DFT results

transition-state theory on HSE06-D3(BJ)//r2SCAN+rVV10 gives the etch step (*O)SiCl3 + HCl(g) → *OH + SiCl4(g) (HCl breaking the last Si-O back bond; once the site has reacted with 2 HCl) on single-silanol-terminated (101) surface of α-cristobalite SiO2 with a hydroxyl density of 4.9 nm⁻² (1.63 nm² cell) (remark: r2SCAN+rVV10 missed its lab check on barriers) a log₁₀ of the barrier-crossing rate (s⁻¹ per free site) from the gas phase at 25 °C and 1 Torr of -22.6, a log₁₀ of the barrier-crossing rate (s⁻¹ per free site) from the gas phase at 250 °C and 1 Torr of -12.0, a log₁₀ of the barrier-crossing rate (s⁻¹ per free site) from the gas phase at 600 °C and 1 Torr of -6.3, a log10 k (k in s⁻¹, reaction from the adsorbed state, 25 °C) of -20.7, a log10 k (k in s⁻¹, reaction from the adsorbed state, 250 °C) of -6.8 and a log10 k (k in s⁻¹, reaction from the adsorbed state, 600 °C) of 0.6.
transition-state theory on HSE06-D3(BJ)//r2SCAN+rVV10 predicts that the reaction AsH3(g) + Cl* → AsH2* + HCl(g) (exchange with a surface group; the two bonds swap partners) at a surface Ge atom on Cl-covered Ge(110) (1.36 nm² cell) (remark: not checked against measurements; includes the strain of a crowded layer) has a log10 r (r in s⁻¹ per free site), from the gas phase at 1 Torr and 300 °C of -14.4, a log10 r (r in s⁻¹ per free site), from the gas phase at 1 Torr and 400 °C of -11.9, a log10 r (r in s⁻¹ per free site), from the gas phase at 1 Torr and 500 °C of -10.1, a log10 of the surface reaction rate constant in s⁻¹, starting from the adsorbed state, at 300 °C of -6.6 and a log10 of the surface reaction rate constant in s⁻¹, starting from the adsorbed state, at 400 °C of -4.1.